First-principles data

Formula, Symmetry, System, Method, Remark, Result
breaking of the Si-C bond by H2O attack on SiF3-CH3 (a molecular model of low-k organosilicate) in aqueous media, -, "4 additional explicit water molecules, pure water, associative mechanism", r2SCAN-D4/SMD//B3LYP-D4, this method missed its lab check; the change with temperature is unreliable, log10 of the Eyring rate constant per bond (s⁻¹) in pure water at 80 °C -8.2; log10 of the Eyring rate constant per bond (s⁻¹) in pure water at 160 °C -6.1
vacuum-separated ZrO2 (111) slab containing 8 cation planes and constructed from the non-centrosymmetric orthorhombic structure (space group Pca2_1), -, "polar axis along c, in-plane lattice parameters relaxed, areas refer to the as-cut cell, clean surfaces", r2SCAN+rVV10, not checked against measurements; the k-mesh can miss a band edge, "electron affinity E_vac − EC (bulk EC, surface with positive bound polarization charge) 1.68 eV; electron affinity χ of the negatively poled surface, referenced to the bulk conduction band minimum 4.39 eV"
process YCl2(SH)(g) + e⁻ → YCl(SH)(g) + Cl⁺(g) + 2e⁻, -, -, B2GP-PLYP-D3(BJ)//ωB97X-D3(BJ), not checked against measurements, reaction threshold energy from thermochemistry at 0 K 18.17 eV
polar Ab Bc configuration of parallel bilayer BN, -, "under -1% biaxial strain, stacking listed bottom to top, anions in uppercase", optB86b-vdW, not checked against measurements; sensitive to the choice of valence shells, perpendicular distance between facing atomic planes of neighbouring layers 3.265 angstrom
C, Fd-3m, "Ga on C's site, charge -1, no free-carrier scattering", r2SCAN + T-matrix and Boltzmann transport, this method missed its lab check on dopants that give free carriers, "lattice thermal conductivity κL (300 K, 1e17 defects/cm³) 2320 W/(m K); lattice thermal conductivity at room temperature for a defect concentration of 1 × 10¹⁸ cm⁻³ 2160 W/(m K); phononic thermal conductivity at room temperature with 1 × 10¹⁹ defects per cubic centimetre 1510 W/(m K); phonon thermal conductivity at room temperature and a defect density of 1 × 10²⁰ cm⁻³ 572 W/(m K)"
gas-phase reaction [Zn(NEt2)2]2 → 2 Zn(NEt2)2, -, -, a collision-limit estimate on r2SCAN-D4//PBE0-D3(BJ), not checked against measurements, upper limit of log10 k∞ (k∞ in s⁻¹) at 200 °C 6.2; upper limit of log10 k∞ (k∞ in s⁻¹) at 300 °C 8.6; upper limit of log10 k∞ (k∞ in s⁻¹) at 400 °C 10.3
22° asymmetric grain boundary (10 -9 -1 7)/(5 -11 6 7) containing O solute atoms in close-packed hexagonal Ru, -, "lowest arrangement found, 3.37 solute atoms per nm²", r2SCAN, not checked against measurements; a lower structure may exist, "average segregation energy per solute atom, referenced to the solute's most stable site in bulk Ru (negative = bound) -2.49 eV"
a-InGaZnO (In:Ga:Zn = 3:1:1), -, "In atom (neighbours O at 2.06, 2.10, 2.12, 2.17 and 2.30 Å; nearest metal In at 3.23 Å; 4.41 Å from the defect) at an O vacancy (charge +1; the missing O was bonded to 3 In and 1 Ga; nearest metals In at 1.9 Å, Ga at 2.0 Å, In at 2.7 Å, In at 2.7 Å and In at 3.6 Å)", r2SCAN, a learned potential made the glass; this form is never the stable one in HSE06, local s spin magnetization inside the PAW sphere 0.004 electrons; p-projected spin density integrated over the atomic PAW sphere 0.003 electrons; d component of the site-projected spin magnetisation (PAW sphere) 0.001 electrons